DFT results

1. gas-phase dissociation BMe2Br⁻ → BMe2⁻ + Br: ωB97M-V//ωB97X-D3(BJ) (remark: not checked against measurements; the ion is at best metastable) dissociation energy at 0 K 4.20 eV
2. clean Si(001)-(2×1), reaction GeH4(g) → GeH3* + H* (dissociative adsorption; GeH3 goes to the Ge atom and H to the Si atom) at neighbouring atoms of two dimers in one row (bare Si and bare Ge), 2.36 nm² cell: transition-state theory on rev-vdW-DF2//r²SCAN+rVV10 (remark: r2SCAN+rVV10 missed its lab check on barriers; a state with two lone dangling bonds may have a lower, spin-polarized form) log10 of the rate of crossing the barrier in s⁻¹ (from the gas at 1 Torr, per free site, 400 °C) 1.8, log10 of the rate of crossing the barrier in s⁻¹ (from the gas at 1 Torr, per free site, 600 °C) 2.1, log10 of the rate of crossing the barrier in s⁻¹ (from the gas at 1 Torr, per free site, 800 °C) 2.3, log10 of the rate of crossing the barrier in s⁻¹ (from the gas at 1 Torr, per free site, 1000 °C) 2.5, log10 of the rate constant of crossing the barrier in s⁻¹ (from the adsorbed state, 400 °C) 8.9, log10 of the rate constant of crossing the barrier in s⁻¹ (from the adsorbed state, 600 °C) 9.7
3. bare W(100), one impact of a neutral 15 eV He atom, incident along the normal, on a line that passes 0.53 Å from W at the top and 1.73 Å from W 1.5 Å below the top, slab at 0 K, depths below the host's highest atom, negative above it: r²SCAN molecular dynamics (remark: one trajectory, not a mean) distance from the projectile to its nearest atom (at 14.3 fs) 1.75 Å, distance from the projectile to its nearest atom (at 16.9 fs) 2.36 Å, distance from the projectile to its nearest atom (at 22 fs) 2.71 Å, distance from the projectile to its nearest atom (at 24.5 fs) 2.76 Å, distance from the projectile to its nearest atom (at 27 fs) 2.97 Å, distance from the projectile to its nearest atom (at 32 fs) 3.70 Å
4. non-crystalline In₂O₃, O atom (neighbours In at 2.13 Å (which has 5 O), In at 2.15 Å (6 O), In at 2.51 Å (6 O), In at 2.54 Å (6 O); 1.97 Å from the defect) at an O vacancy (charge +2; the missing O was bonded to 4 In; nearest metals In at 2.0 Å, In at 2.4 Å, In at 2.5 Å, In at 2.7 Å and In at 3.2 Å), 1 eV broadening, energy scale calibrated to ZnO's measured peak: r²SCAN with half a core hole (remark: not checked against measurements; a learned potential made the glass; includes a lasting rearrangement of the glass) peak cross-section of the O K-edge absorption (1st of 2 peaks) 1.56 Mb, peak cross-section of the O K-edge absorption (2nd of 2 peaks) 0.86 Mb
5. [Zr(HPO₄)(H₂PO₄)(OH)(H₂O)₄] in aqueous solution, pentagonal bipyramidal, singlet, ligand bound by 2 phosphoryl O, protonated at phosphoryl O ×3; ligand, in any protonation state: phosphate: B3LYP-D4/C-PCM with no outer waters shortest bond length from Zr to the ligand's phosphoryl O 2.078 Å, longest bond length from Zr to the ligand's phosphoryl O 2.120 Å, bond length from Zr to hydroxide 1.952 Å, shortest bond length from Zr to water 2.276 Å, longest bond length from Zr to water 2.334 Å
6. Mo(110) with half a monolayer of O adsorbed at three-fold hollows in a (2×1) pattern, surface Mo atom (bonded to 2 O and 10 Mo, and to Cl of the adsorbate; 1.1 Å below the adsorbate-free surface's top heavy atom) beside reacted HCl (split into Cl (on Mo) and H (on Mo)), coverage 0.89 per nm²: RPBE ΔSCF on r²SCAN+rVV10 geometries (remark: other products may be lower) core-level Mo 3d5/2 binding energy (from the Fermi level, calibrated to one measured line) 228.30 eV, core-level Mo 3d5/2 binding-energy shift (relative to the substrate's own line) 0.40 eV
7. amorphous In-Zn oxide (In:Zn = 1:3), O atom (bonded to 1 In and 3 Zn; 3.30 Å from the defect) at interstitial H (charge -1; as a hydroxyl; nearest metals Zn at 2.3 Å, Zn at 2.4 Å, Zn at 2.5 Å, Zn at 2.7 Å and Zn at 2.9 Å): r2SCAN (remark: such values missed their lab check; a learned potential made the glass; it may ionize in a larger cell; metals trap two of the electrons, and in HSE06 such forms are almost never as stable as charge +1; includes a lasting rearrangement of the glass) quadrupole coupling C_Q of ¹⁷O 2.82 MHz, field-gradient asymmetry η 0.46
8. Al substituting for Mo at the (112)[1-10] symmetric tilt grain boundary in C11b MoSi2, 4.89 solute atoms per nm²: r2SCAN shortest Al-Si distance 2.67 Å, Bader charge of the Al solute 1.55 e, expansion normal to the boundary, relative to the clean one 0.39 Å
9. w-Al₀.₆₇Sc₀.₃₃N(0001) capacitor (Ir(111) electrodes, shorted, V = 0), 8 cation planes thick, ordered alloy with zigzag chains of the rarer cation, fcc Ir strained to fit the film, abrupt single-domain model: r²SCAN+rVV10 (remark: this method missed its lab check; includes any change in the interface's bonding) change in the electron barrier on polarization switching (pointing away from the electrode minus toward it) -0.43 eV, change in the electron barrier on polarization switching (pointing away from the electrode minus toward it, scaled to a thick film) -0.42 eV, effective screening length -0.017 Å
10. polar orthorhombic (Pca21) ZrO2 with Ba on 3.12% of the cation sites and compensating vacancies on 1.56% of the O sites, clamped to the polar phase's (111) plane at 0% biaxial strain, in its own lowest orientation, one quasi-random Zr31BaO63 cell: LDA (remark: not checked against measurements) shortest edge of the pseudocubic cell 5.018 Å, middle edge of the pseudocubic cell 5.052 Å, longest edge of the pseudocubic cell 5.232 Å
11. gaseous BH3(NCMe), name: (acetonitrile)trihydridoboron: ωB97M-V//ωB97X-D3(BJ) (remark: not checked against measurements) vertical ionization energy 10.25 eV, adiabatic ionization energy 8.77 eV, adiabatic electron affinity 0.09 eV, anion vertical detachment energy 1.50 eV
12. amorphous In-Zn oxide (In:Zn = 1:2), O atom (bonded to 2 In and 2 Zn; 3.66 Å from the defect) at interstitial H (charge +1; as a hydroxyl; nearest metals Zn at 2.4 Å, Zn at 2.6 Å, Zn at 2.6 Å, Zn at 2.6 Å and Zn at 2.7 Å): LAK on r²SCAN geometries (remark: such values missed their lab check; a learned potential made the glass; the structure isn't a minimum in HSE06) quadrupole coupling C_Q of ¹⁷O 1.12 MHz
13. cobalt atom replacing molybdenum in a free-standing 2H-MoS₂ monolayer: r²SCAN+rVV10 (remark: not checked against measurements) formation energy when neutral (from hcp Co and bcc Mo) 4.21 eV
14. CH₂NCH₂(ads) → CH₂N(ads) + CH₂(ads) on PtSi(011) with Si termination, axes b < a < c: optB88-vdW//rev-vdW-DF2 (remark: the same calculation in rev-vdW-DF2 missed its lab check) activation barrier from the adsorbed reactant 0.87 eV
15. Cu(111): cyclo[C(O)CH₂CH₂CHCHCH₂CH₂CH]* → cyclo[C(O)CH₂CHCHCHCH₂CH₂CH]* + H*: r²SCAN+rVV10//rev-vdW-DF2 (remark: the same calculation in rev-vdW-DF2 missed its lab check) activation barrier from the adsorbed reactant 0.79 eV
16. HfO2, recoiling O atom, monoclinic baddeleyite structure, axes a < b < c, β = 99°, bonded to 4 Hf, 192-atom cell at 0 K, kicked along [0.99 -1 -0.94], 71° from pointing at a bonded neighbour, on a line that passes 0.1 Å from the O atom 3.6 Å ahead: r²SCAN molecular dynamics (remark: may be off, as a trajectory didn't conserve energy well) farthest excursion of the struck atom (after a recoil of 13.1 eV) 2.75 Å, farthest excursion of the struck atom (after a recoil of 14.3 eV) 3.71 Å